[r²SCAN+rVV10] slab model of the monoclinic Hf0.5Zr0.5O2 (011) surface (P21/c, free-standing, 8 cation layers), alternating Hf/Zr layers, NH substituted for O at 3 site(s) per 38 Å² cell on each side (remark: not checked against measurements; sensitive to the arrangement of H): average bond length of 3-fold cation-coordinated NH at the termination with the higher vacuum level = 2.29 Å, average partial charge (Bader) on NH attached to 3 cations on the face where the vacuum level is higher = -1.25 e, average bond length of 2-fold cation-coordinated NH2 at the termination with the higher vacuum level = 2.32 Å, average partial charge (Bader) on NH2 attached to 2 cations on the face where the vacuum level is higher = -0.62 e, mean d(M–O_3c) on the higher-E_vac face = 2.12 Å, average Bader charge of 3-fold cation-coordinated oxygen at the higher-vacuum-level surface = -1.33 e
[r²SCAN+rVV10] a free-standing (011) film of 8 cation layers cut from monoclinic (P21/c) ZrO2, with 1 × (O replaced by NH) on each face per 38 Å² cell (remark: not checked against measurements): average metal–NH bond length of surface μ_3-NH = 2.33 Å, mean Bader charge of surface μ_3-NH = -1.23 e, mean bond distance from surface O to its 2 nearest-neighbor cations = 1.98 Å, average Bader charge of surface O_2c = -1.22 e, mean bond distance from surface O to its 3 nearest-neighbor cations = 2.12 Å, average Bader charge of surface O_3c = -1.33 e
[r²SCAN+rVV10] substrate-free alpha-Al2O3 film (R-3c corundum) with (01-12) orientation and 8 layers of cations, planes indexed using lattice constants 4.8, 4.8, 13.0 Å, surface oxygen replaced by NH, 1 on each face of the 24 Å² cell (remark: not checked against measurements): average metal–NH bond length of surface μ_3-NH = 1.93 Å, mean Bader charge of surface μ_3-NH = -1.57 e, mean bond distance from surface O to its 3 nearest-neighbor cations = 1.84 Å, average Bader charge of surface O_3c = -1.66 e, mean bond distance from surface O to its 4 nearest-neighbor cations = 1.92 Å, average Bader charge of surface O_4c = -1.69 e
[r²SCAN+rVV10] a free-standing (0001) film of 6 cation layers cut from wurtzite (P63mc) AlN, 2×2 cell, with 4 × (F⁻ added on the positive face and H⁺ added on the negative face) per 33 Å² cell (remark: not checked against measurements): mean metal–NH distance for NH bonded to 3 metal atoms at the negative polar face = 1.90 Å, mean Bader charge of μ_3-NH on the face at the negative end of the polarization = -1.72 e